Q: What does r²SCAN give for AgIn(SO$_{4}$)$_{2}$ (R$\bar{3}$)?
A: The silver 4d occupation number per atom is 10, the occupied Ag 4d band centre relative to the VBM is -0.58 eV, the indium 5s occupation number per atom is 0.5, the occupied In 5s band centre relative to the VBM is -7.60 eV, the indium 5p occupation number per atom is 0.8 and the occupied In 5p band centre relative to the VBM is -6.42 eV.

Task: estimate the r²SCAN result for LuAgO$_{2}$ (P6$_{3}$/mmc).
Answer: oxygen 2p occupation number per atom 5.0 and occupied O 2p band centre relative to the VBM -2.76 eV

Task: estimate the r²SCAN result for FeIr$_{5}$ (Cmmm).
Answer: iron 3d occupation number per atom 6.5, E$_{F}$-referenced center of mass of the occupied Fe 3d partial DOS -3.56 eV, iridium 5d occupation number per atom 7.9 and E$_{F}$-referenced center of mass of the occupied Ir 5d partial DOS -3.75 eV

Task: estimate the r²SCAN result for La$_{2}$PdPtSn$_{4}$ (Pm).
Answer: platinum 5d occupation number per atom 9.0, E$_{F}$-referenced center of mass of the occupied Pt 5d partial DOS -3.71 eV, tin 5s occupation number per atom 1.4, E$_{F}$-referenced center of mass of the occupied Sn 5s partial DOS -7.72 eV, tin 5p occupation number per atom 2.7 and E$_{F}$-referenced center of mass of the occupied Sn 5p partial DOS -2.94 eV

Task: estimate the r²SCAN result for Ti2Ta2Mo3 (C2/m).
Answer: titanium 3d occupation number per atom 2.8, E$_{F}$-referenced center of mass of the occupied Ti 3d partial DOS -1.43 eV, tantalum 5d occupation number per atom 4.0, E$_{F}$-referenced center of mass of the occupied Ta 5d partial DOS -2.02 eV, molybdenum 4d occupation number per atom 5.4 and E$_{F}$-referenced center of mass of the occupied Mo 4d partial DOS -2.01 eV

Q: What does r²SCAN+U give for double perovskite Sr$_{2}$FeSbO$_{6}$ (P2$_{1}$/c)?
A: The oxygen 2p occupation number per atom is 5.2 and the occupied O 2p band centre relative to the VBM is -2.27 eV.

Q: What does r²SCAN give for BaCaGaF$_{7}$ (P2/c)?
A: The fluorine 2p occupation number per atom is 5.7 and the occupied F 2p band centre relative to the VBM is -1.59 eV.

Task: estimate the r²SCAN result for Nb$_{2}$IrPd (P4/mmm).
Answer: niobium 4d occupation number per atom 4.2, E$_{F}$-referenced center of mass of the occupied Nb 4d partial DOS -2.45 eV, iridium 5d occupation number per atom 7.9, E$_{F}$-referenced center of mass of the occupied Ir 5d partial DOS -3.15 eV, palladium 4d occupation number per atom 9.1 and E$_{F}$-referenced center of mass of the occupied Pd 4d partial DOS -3.91 eV

Task: estimate the r²SCAN result for PdPtZnGa (F$\bar{4}$3m).
Answer: palladium 4d occupation number per atom 9.4, E$_{F}$-referenced center of mass of the occupied Pd 4d partial DOS -3.52 eV, platinum 5d occupation number per atom 9.2, E$_{F}$-referenced center of mass of the occupied Pt 5d partial DOS -3.79 eV, zinc 3d occupation number per atom 10 and E$_{F}$-referenced center of mass of the occupied Zn 3d partial DOS -7.77 eV

Task: estimate the r²SCAN result for TiPdPtGa (I$\bar{4}$m2).
Answer: gallium 4s occupation number per atom 1.2, E$_{F}$-referenced center of mass of the occupied Ga 4s partial DOS -7.54 eV, gallium 4p occupation number per atom 2.5 and E$_{F}$-referenced center of mass of the occupied Ga 4p partial DOS -3.93 eV

Q: What does r²SCAN give for Sc2Zn3Ga2 (C2/m)?
A: The scandium 3d occupation number per atom is 2.0, the E$_{F}$-referenced center of mass of the occupied Sc 3d partial DOS is -1.62 eV, the zinc 3d occupation number per atom is 9.9, the E$_{F}$-referenced center of mass of the occupied Zn 3d partial DOS is -7.65 eV, the gallium 4s occupation number per atom is 1.4 and the E$_{F}$-referenced center of mass of the occupied Ga 4s partial DOS is -6.77 eV.

Task: estimate the r²SCAN result for Mn$_{3}$Ta$_{2}$S$_{8}$ (Pbam).
Answer: manganese 3d occupation number per atom 5.4, E$_{F}$-referenced center of mass of the occupied Mn 3d partial DOS -2.89 eV, tantalum 5d occupation number per atom 3.9, sulfur 3p occupation number per atom 4.5 and E$_{F}$-referenced center of mass of the occupied S 3p partial DOS -3.37 eV